Calculated properties

Q: What does r2SCAN give for In3WTe2 (I4/mmm, no. 139) (remark: without LO-TO splitting)?
A: The highest-frequency Γ mode without LO–TO splitting is 232 cm^-1.

Q: What does PBEsol give for PdSe2F (C2221, no. 20) (+2% [100] uniaxial strain)?
A: The volume per atom is 19 A^3/atom.

Task: estimate the LDA result for Na3In2GaO6 (P-31m, no. 162) (+2% strain along the [0001] axis, no transverse cell relaxation).
Answer: theoretical Eg^dir 2.059 eV

Task: estimate the MVS result for Nb2C (P42/mnm).
Answer: DOS near EF (about ±0.2 eV) 0.495 states/eV per atom

Task: estimate the optB88-vdW result for Ba2ZrNbO6 (Fm-3m, no. 225) (under 6 GPa).
Answer: volume per atom 14 A^3/atom

Q: What does r2SCAN give for Mn2CoAl (F-43m) (-1% uniaxial strain along [001]) (remark: without LO-TO splitting)?
A: The highest-frequency Γ mode without LO–TO splitting is 338 cm^-1.

Q: What does r2SCAN give for Rb3SO4F (P-43m, no. 215) (remark: without LO-TO splitting)?
A: The highest-frequency Γ mode without LO–TO splitting is 1066 cm^-1.

Task: estimate the LDA result for GaSi2HS (P3m1).
Answer: theoretical bandgap energy 0.9 eV

Task: estimate the PET-OMAD-S+D3(BJ) (machine-learned potential) result for AuAlI4 (I-4, no. 82).
Answer: arithmetic mean of the Voigt and Reuss shear moduli 9.56 GPa, isotropic Young's modulus in the Voigt–Reuss–Hill (VRH) scheme 24.29 GPa, second-order elastic constant C11 25.21 GPa, second-order elastic constant C12 12.10 GPa, second-order elastic constant C13 14.66 GPa and second-order elastic constant C33 26.33 GPa

Task: estimate the HSE06 result for NbAuAg (Cmme, no. 67).
Answer: volume per atom 18 A^3/atom

Task: estimate the DD-RSH-CAM result for nickel metasilicate (R-3, no. 148).
Answer: highest spin magnetic moment among all atomic sites 1.841 μB

Task: estimate the PBEsol result for Ta7NbPt2 (Amm2, no. 38).
Answer: DOS near EF (about ±0.4 eV) 1.000 states/eV per atom, arithmetic mean of the Voigt and Reuss shear moduli 55.99 GPa, isotropic Young's modulus in the Voigt–Reuss–Hill (VRH) scheme 154.9 GPa, highest zone-center phonon frequency of the computed cell 203.5 cm^-1, mixing energy relative to Nb4Pt and Ta4Pt in the Fmmm structure 0.897 meV atom⁻¹ and Poisson's ratio (Voigt–Reuss–Hill average) 0.383